r2SCAN+rVV10 with independent particles and HSE06's gap, where absorption reaches 1 per μm gives As₂O₃ (Fdd2) (gap: HSE06, wavelength: 589, thickness: 500) (remark: by direct transitions alone, 0.16 eV above the indirect gap) an E(α = 1 μm⁻¹) of 4.79 eV.

r2SCAN+rVV10 with independent particles and HSE06's gap, where absorption reaches 1 per μm gives Ta2SeI6 (P-1) (gap: HSE06, wavelength: 589, thickness: 500) (remark: by direct transitions alone, 0.16 eV above the indirect gap) an E(α = 1 μm⁻¹) of 1.31 eV.

r2SCAN+rVV10 with independent particles and HSE06's gap, where absorption reaches 1 per μm gives LiSnTeI (P4/mmm) (gap: HSE06, wavelength: 589, thickness: 500) an E(α = 1 μm⁻¹) of 0.48 eV.

r2SCAN with independent particles and HSE06's gap, where absorption reaches 1 per μm gives LuYTaVO₈ (I-4) (gap: HSE06, wavelength: 589, thickness: 500) an E(α = 1 μm⁻¹) of 4.51 eV.

r2SCAN+rVV10 with independent particles and HSE06's gap, where absorption reaches 1 per μm predicts that SrZrSe₂S (Pnma) (gap: HSE06, wavelength: 589, thickness: 500) has an E(α = 1 μm⁻¹) of 1.94 eV.

r2SCAN with independent particles and HSE06's gap, where absorption reaches 1 per μm predicts that MgIn₂SiP₄ (Pmn2₁) (gap: HSE06, wavelength: 589, thickness: 500) (remark: by direct transitions alone, 0.13 eV above the indirect gap) has an E(α = 1 μm⁻¹) of 2.53 eV.

r2SCAN+rVV10 with independent particles and G0W0's gap, where absorption reaches 1 per μm gives zinc-blende MgSe (F-43m) (gap: G0W0, wavelength: 589, thickness: 500) an E(α = 1 μm⁻¹) of 4.64 eV.

r2SCAN+U with independent particles and r2SCAN+U's gap, where absorption reaches 1 per μm predicts that Sr5Mn5O13 (P4/m) (gap: own, wavelength: 589, thickness: 500) has an E(α = 1 μm⁻¹) of 1.07 eV.

r2SCAN+D4 with independent particles and HSE06's gap, where absorption reaches 1 per μm gives LiLaP₂Se₆ (R3) (gap: HSE06, wavelength: 589, thickness: 500) (remark: by direct transitions alone, 0.09 eV above the indirect gap) an E(α = 1 μm⁻¹) of 2.87 eV.

r2SCAN with independent particles and HSE06's gap, where absorption reaches 1 per μm gives Rb₂NaMoF₆ (Fm-3m) (gap: HSE06, wavelength: 589, thickness: 500) (remark: by direct transitions alone, 0.11 eV above the indirect gap) an E(α = 1 μm⁻¹) of 4.62 eV.

r2SCAN with independent particles and HSE06's gap, where absorption reaches 1 per μm gives Cs2NaMoF6 (Fm-3m) (gap: HSE06, wavelength: 589, thickness: 500) (remark: by direct transitions alone, 0.10 eV above the indirect gap) an E(α = 1 μm⁻¹) of 4.62 eV.

r2SCAN+rVV10 with independent particles and r2SCAN+rVV10's gap, where absorption reaches 1 per μm gives tetragonal BiOI (gap: own, wavelength: 450, thickness: 500) (remark: by direct transitions alone, 0.53 eV above the indirect gap) an E(α = 1 μm⁻¹) of 2.43 eV.

r2SCAN+rVV10 with independent particles and HSE06's gap, where absorption reaches 1 per μm predicts that KPd3Br7 (R3) (gap: HSE06, wavelength: 589, thickness: 500) (remark: by direct transitions alone, 0.10 eV above the indirect gap) has an E(α = 1 μm⁻¹) of 2.15 eV.

r2SCAN+rVV10 with independent particles and HSE06's gap, where absorption reaches 1 per μm predicts that Sr₃Ga₂P₄ (C2/c) (gap: HSE06, wavelength: 589, thickness: 500) (remark: by direct transitions alone, 0.54 eV above the indirect gap) has an E(α = 1 μm⁻¹) of 2.30 eV.

r2SCAN with independent particles and HSE06's gap, where absorption reaches 1 per μm gives BaHg(CO3)2 (P21/c) (gap: HSE06, wavelength: 589, thickness: 500) (remark: by direct transitions alone, 0.47 eV above the indirect gap) an E(α = 1 μm⁻¹) of 5.28 eV.

r2SCAN+rVV10 with independent particles and HSE06's gap, where absorption reaches 1 per μm predicts that Cs₃Rb₃Au₂(N₃)₄ (C2/m) (gap: HSE06, wavelength: 589, thickness: 500) (remark: by direct transitions alone, 1.26 eV above the indirect gap) has an E(α = 1 μm⁻¹) of 2.29 eV.

r2SCAN+rVV10 with independent particles and HSE06's gap, where absorption reaches 1 per μm predicts that BaPb(CO₃)₂ (Pm) (gap: HSE06, wavelength: 589, thickness: 500) (remark: by direct transitions alone, 0.74 eV above the indirect gap) has an E(α = 1 μm⁻¹) of 5.93 eV.

r2SCAN+U with independent particles and HSE06's gap, where absorption reaches 1 per μm gives Li₂CoSiO₄ (I-42m) (gap: HSE06, wavelength: 589, thickness: 500) (remark: by direct transitions alone, 0.17 eV above the indirect gap) an E(α = 1 μm⁻¹) of 4.75 eV.

r2SCAN+rVV10 with independent particles and HSE06's gap, where absorption reaches 1 per μm gives Li₂ZnSiS₄ (I-4) (gap: HSE06, wavelength: 1030, thickness: 500) (remark: by direct transitions alone, 0.66 eV above the indirect gap) an E(α = 1 μm⁻¹) of 5.08 eV.

r2SCAN+rVV10 with independent particles and HSE06's gap, where absorption reaches 1 per μm predicts that Ba₂BiH (P4/nmm) (gap: HSE06, wavelength: 589, thickness: 500) has an E(α = 1 μm⁻¹) of 1.11 eV.

r2SCAN+rVV10 with independent particles and HSE06's gap, where absorption reaches 1 per μm predicts that PbLuCuS₃ (Cmcm) (gap: HSE06, wavelength: 589, thickness: 500) (remark: by direct transitions alone, 0.41 eV above the indirect gap) has an E(α = 1 μm⁻¹) of 2.72 eV.

r2SCAN+rVV10 with independent particles and HSE06's gap, where absorption reaches 1 per μm predicts that ZrSnS₃ (Pnma) (gap: HSE06, wavelength: 589, thickness: 500) (remark: 0.33 eV above the gap) has an E(α = 1 μm⁻¹) of 1.86 eV.

r2SCAN with independent particles and HSE06's gap, where absorption reaches 1 per μm gives SrCa₂H₄Te (P4/mmm) (gap: HSE06, wavelength: 589, thickness: 500) (remark: by direct transitions alone, 1.60 eV above the indirect gap) an E(α = 1 μm⁻¹) of 2.68 eV.

r2SCAN with independent particles and HSE06's gap, where absorption reaches 1 per μm gives LuYO3 (Cm) (gap: HSE06, wavelength: 589, thickness: 500) (remark: by direct transitions alone, 0.32 eV above the indirect gap) an E(α = 1 μm⁻¹) of 5.82 eV.